Relaxed structures from a DFT study of interstitial O near the interface of amorphous HfO2 on amorphous InGaZn4O7

They can include metastable forms and reference structures, such as a clean host or a free molecule. Learned potentials proposed many of the starting structures, and made any amorphous part.

A periodic cell (Ga11Hf40In11O158Zn44, charge +1, net moment 1 μB), relaxed in r2SCAN:
264
Lattice="11 0 0 0 11 0 0 0 26.5684" pbc="T T T"
O 4.324 8.739 0.377
O 0.187 7.318 0.61
O 3.046 6.545 0.727
O 9.64 9.552 0.829
In 1.393 2.58 0.863
Zn 2.252 8.349 0.934
O 6.757 9.047 0.914
Zn 0.002 10.912 0.944
Zn 7.32 7.16 1.091
O 6.191 5.575 1.258
O 1.76 10.112 1.25
O 5.187 0.162 1.473
Zn 5.766 2.035 1.491
O 1.348 4.552 1.467
In 7.917 10.647 1.55
O 10.739 1.645 1.948
Zn 3.269 0.1 1.981
Zn 4.331 5.666 2.008
Zn 5.153 9.209 2.123
O 7.643 1.661 2.157
Zn 10.176 8.039 2.213
O 2.526 1.817 2.465
O 5.068 3.586 2.518
O 8.866 4.22 2.599
Ga 9.195 2.45 2.714
Zn 6.852 4.454 2.72
O 8.459 7.239 2.724
Zn 1.351 5.183 3.241
O 5.497 6.826 3.5
O 5.852 8.102 3.583
Zn 0.82 1.679 3.702
O 3.274 5.487 3.738
O 0.054 6.506 3.734
O 4.095 10.279 3.736
O 7.582 10.308 3.679
In 3.56 3.135 3.82
O 10.4 9.231 3.829
In 9.033 5.679 4.129
Zn 7.868 8.456 4.222
Zn 5.834 0.108 4.282
O 9.796 1.805 4.413
O 1.546 3.458 4.395
Zn 9.447 10.83 4.475
O 2.251 8.229 4.627
O 7.112 4.699 4.656
Ga 0.392 8.008 4.785
O 4.951 1.915 4.927
O 1.525 0.342 5.012
Ga 2.839 9.973 5.047
Ga 3.315 6.725 5.142
Zn 6.28 3.213 5.477
O 8.143 7.135 5.608
Zn 0.89 4.533 5.917
O 9.941 4.88 5.896
Zn 9.467 2.953 6.057
Zn 6.437 6.011 6.05
O 4.829 7.169 6.063
O 9.018 10.523 6.299
O 6.042 10.744 6.275
O 2.222 5.876 6.464
Ga 1.236 1.277 6.583
O 0.028 7.856 6.577
Zn 4.639 1.117 6.737
O 7.695 2.359 6.743
Zn 5.31 8.918 6.8
O 3.426 9.735 6.793
O 0.344 2.845 6.914
O 5.3 4.379 6.861
Ga 7.636 0.454 6.989
In 9.374 6.553 7.298
Zn 10.239 9.524 7.394
O 2.86 1.251 7.456
Zn 3.739 5.185 7.642
O 0.423 0.088 7.753
Zn 1.595 7.232 7.928
O 7.611 5.456 7.964
In 6.579 3.562 8.402
O 6.326 8.287 8.366
Ga 2.573 10.402 8.414
O 5.265 1.909 8.456
Zn 0.645 3.843 8.676
O 10.872 5.681 8.662
O 7.634 0.207 8.79
O 9.393 8.329 8.76
O 2.584 4.078 8.948
O 3.419 6.788 8.923
O 1.503 8.921 8.899
Zn 3.34 2.285 9.177
Ga 0.266 0.895 9.43
Zn 4.569 8.283 9.451
Zn 5.694 0.462 9.647
In 6.715 6.407 9.592
O 4.149 10.175 9.56
O 10.683 2.567 9.767
In 7.689 9.288 9.81
O 2.044 0.691 9.871
O 5.332 4.833 9.998
O 10.089 10.862 10.346
Zn 8.222 1.307 10.438
O 7.374 3.092 10.401
Ga 10.309 5.907 10.412
In 10.954 8.934 10.36
In 3.292 5.419 10.528
O 8.455 6.102 10.822
O 6.022 7.934 10.852
O 4.09 2.062 11.015
O 0.534 7.08 11.108
O 6.88 10.938 11.126
Zn 5.588 3.305 11.362
O 8.94 8.849 11.503
In 3.311 10.928 11.506
Zn 8.431 4.253 11.609
Zn 10.783 2.606 11.737
O 10.427 4.529 11.66
O 1.556 9.748 11.941
O 2.261 4.541 12.125
O 3.712 6.831 12.147
Zn 2.079 7.918 12.193
Zn 9.398 10.621 12.231
O 9.089 1.591 12.273
Zn 2.764 2.612 12.397
Zn 8.312 7.35 12.53
Ga 5.168 7.913 12.571
O 4.684 9.695 12.583
O 1.014 1.805 12.963
Zn 6.343 10.767 12.963
Zn 0.535 5.448 13.05
O 5.145 3.999 13.153
O 3.735 0.925 13.433
O 6.562 7.018 13.417
O 8.189 4.107 13.538
Zn 3.48 5.102 13.632
Zn 1.039 10.853 13.688
O 6.553 1.612 13.779
Ga 8.282 2.276 13.844
O 1.387 7.105 13.803
O 9.568 6.653 13.862
O 10.198 9.97 13.868
Zn 6.489 5.075 13.964
Zn 10.752 8.125 14.323
O 7.139 9.589 14.302
O 2.959 3.181 14.406
O 10.927 4.266 14.625
Zn 4.074 10.252 14.596
Hf 4.815 2.226 14.672
O 4.519 8.198 14.745
O 2.187 9.723 14.886
Hf 1.133 2.689 14.97
O 9.326 1.532 15.166
Hf 9.292 5.269 15.346
O 3.112 5.751 15.445
Hf 2.581 7.711 15.436
Hf 8.737 10.334 15.356
Hf 6.502 7.843 15.53
O 0.986 0.856 15.597
O 7.269 5.892 15.603
O 4.766 0.679 16.013
O 5.109 3.759 16.033
O 8.479 8.347 16.099
O 8.215 3.766 16.222
O 0.646 7.978 16.17
O 7.54 0.478 16.534
O 10.236 10.028 16.624
O 1.827 3.313 16.808
Hf 1.31 10.285 16.863
O 5.393 6.574 17.031
O 5.888 9.105 17.022
Hf 3.396 4.614 17.106
O 9.841 6.047 17.128
Hf 8.747 2.072 17.202
O 2.906 8.775 17.206
Hf 6.609 4.72 17.366
Hf 10.078 8.064 17.448
Hf 5.855 0.071 17.653
O 1.948 0.703 18.087
O 10.261 3.534 18.07
Hf 4.477 7.932 18.205
O 10.168 1.056 18.297
O 7.257 2.855 18.317
O 2.981 6.22 18.299
Hf 0.92 2.318 18.512
O 4.896 4.268 18.498
O 7.697 5.788 18.727
O 0.3 9.427 18.663
O 8.738 8.678 18.913
O 7.508 0.284 19.004
O 4.729 9.894 18.966
O 5.094 1.508 19.209
O 2.33 3.807 19.227
Hf 9.566 5.119 19.173
O 0.333 6.895 19.374
Hf 9.383 10.616 19.555
O 5.676 7.465 19.855
Hf 4.196 3.247 20.091
Hf 1.896 5.703 20.058
Hf 7.221 1.997 20.283
Hf 7.684 7.747 20.336
O 8.653 3.655 20.373
Hf 1.07 8.768 20.367
O 0.643 2.022 20.532
Hf 4.344 10.995 20.536
O 2.811 7.612 20.56
O 2.394 10.319 20.553
O 10.965 4.703 20.747
O 8.995 1.132 20.839
O 9.004 6.434 20.929
O 5.917 3.425 21.1
O 10.901 10.362 21.073
O 3.329 1.684 21.197
O 3.613 5.059 21.174
O 8.396 9.525 21.29
O 6.172 0.529 21.416
Hf 10.01 2.755 21.563
Hf 4.697 7.441 21.668
Hf 1.585 0.713 21.83
O 4.688 9.492 21.906
O 10.956 8.037 22.125
O 6.709 8.062 22.223
O 1.444 6.038 22.331
Hf 10.288 5.912 22.414
O 5.751 5.927 22.646
O 7.891 2.567 22.658
Hf 9.861 9.921 22.843
Hf 6.523 10.124 22.759
O 10.854 1.204 22.95
Hf 6.583 4.115 22.929
O 1.719 9.777 23.048
O 1.834 3.427 23.055
O 10.334 3.975 23.194
Hf 3.073 4.839 23.155
O 8.313 5.556 23.422
O 3.576 7.329 23.375
Hf 1.544 7.785 23.518
O 8.264 10.944 23.533
O 4.679 3.546 23.628
O 2.333 1.094 23.794
O 8.799 8.374 23.873
Hf 7.141 7.108 24.1
O 5.709 0.583 24.206
Hf 0.576 2.559 24.458
Hf 7.795 1.585 24.626
O 0.013 6.771 24.567
O 5.837 8.824 24.605
O 10.829 9.688 24.73
Hf 4.022 1.999 24.841
O 7.212 3.644 24.927
Zn 9.166 4.224 24.89
O 2.588 5.779 24.939
Hf 1.835 10.537 25.029
O 9.556 2.176 25.098
O 5.633 6.161 25.261
O 2.231 8.498 25.349
Hf 4.048 7.307 25.502
O 2.414 2.979 25.648
Hf 9.858 8.162 25.683
O 3.664 0.126 25.769
O 0.005 4.183 25.75
O 8.238 7.002 25.934
O 0.771 0.993 26.002
Hf 5.562 10.303 26.03
O 7.314 0.387 26.223
Zn 5.974 4.449 26.228
O 5.146 2.665 26.335
Hf 1.149 5.692 26.378

A periodic cell (Ga11Hf40In11O158Zn44, charge -1, net moment 1 μB), relaxed in r2SCAN:
264
Lattice="11 0 0 0 11 0 0 0 26.5684" pbc="T T T"
O 4.409 8.557 0.197
O 2.913 6.471 0.633
O 10.929 7.122 0.552
O 9.772 9.514 0.799
In 1.513 2.508 0.865
Zn 7.332 7.049 1.137
O 6.781 8.945 1.097
Zn 0.229 10.773 1.092
O 1.253 4.478 1.446
O 6.109 5.455 1.379
Zn 2.816 8.372 1.453
In 8.065 10.61 1.474
Zn 5.92 1.842 1.571
O 1.937 10.021 1.587
O 5.261 10.977 1.582
O 7.925 1.717 1.736
O 10.91 1.575 2.001
Zn 4.341 5.996 1.956
Zn 10.193 7.993 2.197
Zn 3.428 0.101 2.262
O 2.686 1.908 2.468
Ga 9.324 2.445 2.631
O 8.956 4.225 2.62
Zn 5.572 8.908 2.608
Zn 6.964 4.34 2.721
O 8.443 7.251 2.76
O 4.087 7.732 2.886
O 5.647 2.942 3.169
Zn 1.392 5.156 3.207
O 3.41 5.352 3.58
O 7.884 10.57 3.558
O 0.165 6.586 3.657
Zn 0.928 1.768 3.75
In 3.654 3.217 3.832
O 10.348 9.221 3.834
In 9.128 5.738 4.114
O 4.08 10.989 4.168
Zn 8.045 8.617 4.276
Zn 6.055 10.846 4.331
O 9.851 1.924 4.401
O 1.57 3.531 4.383
O 6.107 8.873 4.511
Zn 9.618 10.954 4.471
O 7.175 4.886 4.629
Ga 3.541 6.989 4.623
O 2.265 8.457 4.633
Ga 0.458 8.079 4.751
O 1.382 0.371 5.107
Ga 2.848 10.145 5.204
Zn 6.371 3.29 5.29
O 8.341 7.207 5.648
O 4.546 2.794 5.662
Zn 1.051 4.647 5.933
O 10.072 4.971 5.865
Zn 9.565 3.077 6.015
Zn 6.63 6.172 6.018
O 4.84 7.011 5.963
O 2.303 6.109 6.204
O 8.958 10.545 6.235
O 6.052 0.053 6.323
Zn 5.544 8.889 6.439
O 0.125 7.993 6.564
Ga 1.198 1.335 6.663
O 7.75 2.507 6.7
Zn 4.657 1.28 6.808
O 0.421 2.96 6.93
O 5.392 4.511 6.926
O 3.381 9.523 6.903
Ga 7.699 0.607 6.977
Zn 3.893 5.653 7.272
In 9.512 6.602 7.297
Zn 10.22 9.608 7.336
O 2.851 1.144 7.499
Zn 1.995 7.733 7.495
O 0.241 0.236 7.79
O 7.604 5.529 7.91
O 6.387 8.391 8.209
In 6.65 3.603 8.402
Ga 2.679 10.482 8.491
O 5.258 2.033 8.565
Zn 0.603 3.859 8.726
O 10.641 5.552 8.728
O 9.432 8.402 8.736
O 7.708 0.339 8.786
O 3.521 6.923 8.787
O 1.555 9.056 8.908
O 2.517 4.12 8.978
Zn 3.334 2.388 9.219
Zn 4.67 8.428 9.239
Ga 0.27 0.926 9.495
In 6.74 6.468 9.541
O 4.22 10.28 9.621
Zn 5.755 0.574 9.692
In 7.734 9.371 9.744
O 10.598 2.572 9.823
O 2.056 0.789 9.927
O 5.36 4.92 10.02
In 10.968 8.941 10.297
Zn 8.31 1.383 10.438
O 7.387 3.141 10.418
In 3.283 5.513 10.377
O 10.12 10.867 10.409
Ga 10.273 5.923 10.46
O 6.081 8.043 10.728
O 8.416 6.125 10.856
O 4.096 2.113 11.076
O 0.535 7.106 11.08
O 6.947 10.986 11.127
Zn 5.574 3.394 11.342
O 8.933 8.858 11.477
In 3.33 10.981 11.547
Zn 8.414 4.287 11.642
O 10.414 4.562 11.725
Zn 10.761 2.637 11.78
O 3.726 6.904 12.026
O 1.584 9.791 11.961
O 2.294 4.63 12.086
Zn 2.084 7.953 12.16
Zn 9.381 10.612 12.241
O 9.089 1.603 12.317
Zn 2.734 2.697 12.367
Ga 5.206 7.949 12.404
Zn 8.302 7.387 12.523
O 4.722 9.71 12.584
O 1.025 1.838 12.969
Zn 0.597 5.454 13.046
Zn 6.367 10.786 12.954
O 5.15 4.025 13.167
O 6.519 7.061 13.37
O 3.732 0.905 13.487
O 8.178 4.12 13.567
Zn 3.494 5.128 13.603
Zn 1.04 10.867 13.686
O 6.543 1.62 13.803
O 1.399 7.132 13.776
Ga 8.269 2.285 13.87
O 9.534 6.685 13.872
O 10.192 9.982 13.882
Zn 6.473 5.115 13.961
Zn 10.75 8.132 14.314
O 7.145 9.604 14.309
O 2.955 3.2 14.378
O 10.935 4.288 14.629
Zn 4.075 10.248 14.616
Hf 4.802 2.236 14.681
O 4.495 8.243 14.82
O 2.165 9.734 14.906
Hf 1.136 2.703 14.977
O 9.313 1.551 15.197
Hf 9.272 5.271 15.32
O 3.11 5.76 15.428
Hf 2.571 7.72 15.435
Hf 8.74 10.338 15.381
Hf 6.486 7.873 15.511
O 0.97 0.871 15.603
O 7.245 5.919 15.584
O 4.765 0.706 16.045
O 5.099 3.772 16.044
O 8.462 8.36 16.114
O 8.188 3.783 16.237
O 0.627 7.951 16.157
O 7.537 0.477 16.558
O 10.236 10.015 16.642
O 1.841 3.32 16.806
Hf 1.298 10.28 16.866
O 5.373 6.56 17.032
O 5.891 9.102 17.038
Hf 3.392 4.643 17.115
O 9.798 6.029 17.109
Hf 8.729 2.088 17.23
O 2.879 8.775 17.22
Hf 6.595 4.732 17.372
Hf 10.079 8.031 17.461
Hf 5.846 0.076 17.675
O 1.938 0.699 18.084
O 10.253 3.526 18.065
Hf 4.466 7.931 18.192
O 10.145 1.042 18.307
O 7.24 2.869 18.342
O 2.961 6.226 18.32
Hf 0.907 2.306 18.514
O 4.886 4.274 18.507
O 7.683 5.819 18.749
O 0.319 9.376 18.657
O 8.735 8.655 18.92
O 7.487 0.287 19.025
O 4.722 9.883 18.977
O 5.089 1.493 19.22
O 2.308 3.797 19.227
Hf 9.569 5.117 19.185
O 0.25 6.806 19.308
Hf 9.349 10.599 19.566
O 5.615 7.412 19.844
Hf 4.182 3.233 20.088
Hf 1.826 5.669 20.085
Hf 7.204 1.985 20.334
Hf 7.645 7.676 20.301
O 8.65 3.628 20.383
Hf 1.067 8.785 20.387
O 0.63 1.986 20.518
O 2.733 7.561 20.623
O 2.384 10.325 20.559
Hf 4.349 10.972 20.564
O 10.941 4.66 20.743
O 8.98 1.111 20.86
O 8.958 6.388 20.963
O 5.882 3.411 21.127
O 10.866 10.343 21.057
O 3.329 1.676 21.184
O 3.554 4.991 21.212
O 8.332 9.492 21.279
O 6.152 0.506 21.447
Hf 10.016 2.735 21.565
Hf 4.667 7.359 21.682
Hf 1.592 0.726 21.858
O 4.688 9.432 21.892
O 10.942 7.985 22.065
O 6.684 7.972 22.177
O 1.382 5.934 22.327
Hf 10.205 5.883 22.487
O 7.835 2.529 22.672
O 5.724 5.87 22.668
Hf 6.556 10.019 22.735
Hf 9.86 9.859 22.831
O 1.694 3.221 22.946
O 10.85 1.133 22.965
Hf 6.513 4.049 22.996
O 1.674 9.717 22.989
O 10.271 3.934 23.198
Hf 2.916 4.647 23.152
O 3.548 7.286 23.371
O 8.247 5.466 23.488
Hf 1.515 7.714 23.476
O 8.261 10.893 23.504
O 4.595 3.475 23.678
O 2.435 0.986 23.786
O 8.795 8.272 23.797
Hf 7.084 7.071 24.114
O 5.691 0.631 24.251
Hf 0.514 2.462 24.512
O 10.933 6.72 24.482
O 5.994 8.871 24.531
Hf 7.747 1.472 24.645
O 10.802 9.635 24.685
Hf 4.078 1.874 24.924
Zn 9.102 4.118 24.901
O 2.432 5.677 24.851
O 7.132 3.524 24.989
Hf 1.852 10.437 24.98
O 9.527 2.081 25.104
O 5.585 6.092 25.291
O 2.156 8.425 25.297
Hf 3.894 7.152 25.476
O 2.377 2.922 25.581
O 10.946 4.11 25.718
Hf 9.829 8.118 25.658
O 3.66 0.011 25.825
O 8.149 7.029 25.938
O 0.823 0.865 26.029
Hf 5.533 10.141 26.147
O 7.342 0.155 26.156
Zn 5.888 4.375 26.272
Hf 1.052 5.644 26.396
O 5.047 2.612 26.54

A periodic cell (Ga11Hf40In11O158Zn44, charge -1, net moment 1 μB), relaxed in r2SCAN:
264
Lattice="11 0 0 0 11 0 0 0 26.5684" pbc="T T T"
O 4.366 8.578 0.195
O 10.914 7.129 0.537
O 2.922 6.425 0.649
In 1.48 2.491 0.856
O 9.682 9.521 0.858
Zn 0.169 10.76 1.054
Zn 7.27 7.201 1.165
O 6.147 5.61 1.278
O 6.618 9.033 1.316
Zn 5.818 1.968 1.442
O 5.188 0.159 1.468
O 1.205 4.453 1.469
Zn 2.832 8.308 1.505
O 1.871 9.94 1.526
In 7.959 10.625 1.533
O 10.843 1.564 1.991
O 7.793 1.683 1.957
Zn 4.361 5.876 2.002
Zn 3.37 0.045 2.117
Zn 10.17 7.966 2.17
O 2.618 1.815 2.474
O 5.278 3.439 2.536
O 8.906 4.211 2.618
Zn 6.923 4.425 2.641
Ga 9.293 2.442 2.656
O 8.438 7.267 2.781
O 4.082 7.645 2.936
Zn 5.444 9.003 2.901
Zn 1.373 5.105 3.235
O 3.337 5.316 3.63
O 0.142 6.573 3.647
Zn 0.918 1.727 3.72
O 7.683 10.545 3.693
In 3.673 3.162 3.778
O 10.216 9.214 3.911
O 4.195 10.452 3.912
In 9.135 5.708 4.098
Zn 8.202 8.689 4.303
Zn 5.942 0.293 4.407
O 9.857 1.916 4.417
O 1.623 3.452 4.431
Zn 9.543 0.004 4.52
O 7.071 4.99 4.547
Ga 3.404 6.936 4.636
O 2.165 8.413 4.625
O 6.275 8.584 4.706
Ga 0.37 8.043 4.788
O 5.082 2.095 4.97
O 1.52 0.377 5.061
Ga 2.877 10.061 5.132
Zn 6.341 3.519 5.503
Zn 6.568 6.614 5.495
O 8.448 7.206 5.613
O 10.069 4.922 5.847
O 4.762 7.061 5.93
Zn 1.055 4.601 5.955
Zn 9.566 3.038 6.086
O 2.308 6.066 6.237
O 8.979 10.544 6.283
O 6.057 10.993 6.394
Ga 1.271 1.33 6.625
O 0.099 7.926 6.598
Zn 5.494 9.04 6.587
O 7.776 2.496 6.749
Zn 4.732 1.46 6.783
O 3.461 9.592 6.842
O 0.433 2.922 6.942
O 5.228 4.235 6.945
Ga 7.699 0.601 7.017
Zn 3.983 5.602 7.265
In 9.468 6.524 7.331
O 2.927 1.211 7.449
Zn 10.24 9.572 7.365
Zn 1.911 7.572 7.593
O 0.347 0.183 7.741
O 7.706 5.451 8.038
O 6.394 8.367 8.245
In 6.604 3.647 8.444
Ga 2.713 10.473 8.43
O 5.295 1.99 8.591
Zn 0.621 3.835 8.749
O 10.737 5.571 8.724
O 7.744 0.305 8.814
O 3.54 6.874 8.768
O 9.447 8.372 8.754
O 1.601 9.022 8.876
O 2.52 4.088 9.014
Zn 3.363 2.371 9.218
Zn 4.668 8.374 9.295
Ga 0.294 0.9 9.448
In 6.773 6.458 9.557
O 4.228 10.241 9.598
Zn 5.773 0.508 9.679
O 10.603 2.534 9.798
In 7.76 9.344 9.771
O 2.085 0.756 9.866
O 5.372 4.914 10.047
In 0.015 8.926 10.297
Zn 8.287 1.382 10.446
In 3.295 5.486 10.39
O 10.167 10.838 10.384
O 7.379 3.132 10.456
Ga 10.299 5.916 10.454
O 6.095 8.02 10.754
O 8.456 6.133 10.882
O 4.091 2.098 11.082
O 0.57 7.09 11.075
O 6.951 10.961 11.137
Zn 5.58 3.366 11.368
O 8.962 8.851 11.491
In 3.339 10.97 11.524
Zn 8.43 4.289 11.638
O 10.436 4.539 11.704
Zn 10.765 2.611 11.756
O 1.596 9.779 11.944
O 3.734 6.898 12.014
O 2.3 4.62 12.101
Zn 2.1 7.943 12.173
Zn 9.411 10.608 12.223
O 9.098 1.584 12.306
Zn 2.732 2.683 12.368
Ga 5.208 7.937 12.428
Zn 8.316 7.385 12.536
O 4.718 9.7 12.574
O 1.023 1.819 12.955
Zn 0.598 5.439 13.047
Zn 6.363 10.777 12.958
O 5.148 4.013 13.182
O 6.531 7.048 13.379
O 3.729 0.892 13.478
O 8.187 4.111 13.562
Zn 3.492 5.106 13.621
Zn 1.048 10.853 13.678
O 6.543 1.614 13.794
O 1.401 7.121 13.779
Ga 8.271 2.275 13.857
O 9.546 6.671 13.879
O 10.199 9.974 13.876
Zn 6.483 5.104 13.955
Zn 10.753 8.126 14.316
O 7.138 9.592 14.305
O 2.947 3.18 14.38
O 10.931 4.275 14.625
Zn 4.07 10.235 14.605
Hf 4.797 2.223 14.678
O 4.493 8.223 14.798
O 2.164 9.718 14.898
Hf 1.125 2.686 14.967
O 9.313 1.541 15.185
Hf 9.272 5.259 15.325
O 3.098 5.745 15.433
Hf 2.568 7.708 15.438
Hf 8.736 10.329 15.366
Hf 6.483 7.859 15.513
O 0.97 0.855 15.593
O 7.245 5.906 15.586
O 4.758 0.691 16.035
O 5.077 3.754 16.048
O 8.46 8.35 16.102
O 8.179 3.77 16.227
O 0.627 7.946 16.161
O 7.531 0.466 16.545
O 10.231 10.008 16.627
O 1.818 3.309 16.797
Hf 1.291 10.273 16.862
O 5.366 6.558 17.023
O 5.881 9.097 17.03
Hf 3.374 4.626 17.119
O 9.798 6.025 17.111
Hf 8.717 2.076 17.218
O 2.876 8.774 17.216
Hf 6.582 4.72 17.364
Hf 10.068 8.031 17.455
Hf 5.838 0.07 17.666
O 1.924 0.695 18.08
O 10.232 3.524 18.062
Hf 4.461 7.926 18.188
O 10.137 1.04 18.293
O 7.223 2.852 18.327
O 2.95 6.224 18.31
Hf 0.89 2.305 18.503
O 4.872 4.273 18.507
O 7.666 5.795 18.728
O 0.291 9.388 18.654
O 8.709 8.655 18.898
O 7.474 0.279 19.015
O 4.709 9.883 18.967
O 5.066 1.495 19.206
O 2.295 3.799 19.211
Hf 9.543 5.114 19.177
O 0.249 6.832 19.313
Hf 9.341 10.594 19.556
O 5.618 7.439 19.843
Hf 4.168 3.236 20.089
Hf 1.815 5.671 20.073
Hf 7.186 1.984 20.316
Hf 7.64 7.719 20.32
O 8.622 3.635 20.376
Hf 1.046 8.772 20.376
O 0.611 2 20.51
O 2.363 10.316 20.544
Hf 4.319 10.979 20.543
O 2.729 7.567 20.611
O 10.918 4.669 20.733
O 8.964 1.116 20.843
O 8.934 6.4 20.954
O 5.874 3.412 21.114
O 10.865 10.353 21.052
O 3.3 1.673 21.18
O 3.54 5 21.191
O 8.37 9.493 21.256
O 6.123 0.517 21.427
Hf 9.992 2.743 21.556
Hf 4.656 7.393 21.67
Hf 1.553 0.714 21.831
O 4.633 9.462 21.908
O 10.93 7.989 22.057
O 6.659 8.053 22.191
O 1.366 5.943 22.308
Hf 10.183 5.9 22.478
O 5.76 5.901 22.588
O 7.823 2.538 22.67
Hf 9.829 9.873 22.818
Hf 6.468 10.091 22.791
O 10.816 1.154 22.943
O 1.699 3.261 22.963
Hf 6.516 4.079 22.976
O 1.643 9.711 22.994
Hf 2.915 4.694 23.139
O 10.261 3.941 23.191
O 3.538 7.246 23.359
O 8.252 5.508 23.497
Hf 1.506 7.705 23.464
O 8.228 10.901 23.505
O 4.592 3.503 23.619
O 2.343 0.998 23.773
O 8.81 8.272 23.771
Hf 7.067 7.12 24.09
O 5.67 0.621 24.207
Hf 0.509 2.467 24.489
O 10.916 6.731 24.476
Hf 7.732 1.496 24.649
O 5.968 8.899 24.558
O 10.758 9.682 24.712
Hf 4.035 1.897 24.834
Zn 9.106 4.131 24.888
O 2.404 5.686 24.856
O 7.159 3.567 24.973
Hf 1.814 10.429 24.978
O 9.516 2.077 25.106
O 5.558 6.106 25.204
O 2.141 8.418 25.281
Hf 3.874 7.152 25.488
O 2.36 2.915 25.584
Hf 9.812 8.136 25.641
O 10.939 4.112 25.716
O 3.628 0.029 25.771
O 0.802 0.868 26.046
O 8.077 7.182 25.953
O 7.312 0.191 26.183
Zn 5.896 4.441 26.248
Hf 5.472 10.176 26.183
O 5.071 2.659 26.336
Hf 1.045 5.637 26.408
